Simulation summary

B3LYP-D4/C-PCM with no outer waters predicts that aqueous-phase [Ta(C3H6NO3)(OH)4] (octahedral, singlet, ligand bound by 1 alcohol O and 1 carboxyl O, protonated at amine N; ligand, in any protonation state: L-serinate) has an O-H bond distance (most positive H) of 0.969 Å, an E_ZPE of 408.6 kJ mol⁻¹ and a ligancy of Ta of 6.
r2SCAN predicts that tetragonal (P42/nmc) ZrO2 with Si on 6.25% of the cation sites and Ti on 6.25% of the cation sites (stress-free, one quasi-random Zr28Si2Ti2O64 cell) (remark: the same calculation in r2SCAN+rVV10 missed its lab check; the tetragonal cell is distorted, and is tetragonal only on average; the cell is held, and may deform if free) has a mean static k value at fixed strain of 40.0, a lowest eigenvalue of the clamped static dielectric tensor of 19.3, a middle principal static relative permittivity at fixed strain of 45.8 and a largest principal static dielectric constant at fixed strain of 54.9.
r2SCAN+rVV10 gives NF3 adsorbed on Cl-terminated Si(100)-(2×1) with one Cl per dimer atom (non-dissociative adsorption, θ = 0.85 nm⁻²) (remark: at best metastable, as a reacted form is lower in r2SCAN+rVV10) a deformation energy of the substrate of 0.00 eV, a ΔE_def of the adsorbate of 0.00 eV, an adsorbate-slab interaction energy, excluding deformation energies of -0.16 eV, a nonlocal dispersion contribution to the adsorption energy of -0.11 eV, a ZPE change on adsorption of 0.01 eV and a highest harmonic ν̃ of the adsorbate of 1040 1/cm.
LAK on r2SCAN geometries gives an In atom (bonded to 5 O; 3.86 Å from the defect) at an O vacancy (charge 0; the missing O was bonded to 1 In, 2 Ga and 1 Zn; nearest metals Ga at 1.5 Å, In at 1.9 Å, Zn at 2.0 Å, Ga at 2.4 Å and In at 3.2 Å) in amorphous In-Ga-Zn-O (In:Ga:Zn = 2:1:3) (remark: such values missed their lab check, which had only other elements; a learned potential made the glass) a quadrupole coupling constant C_Q of ¹¹⁵In of 234 MHz.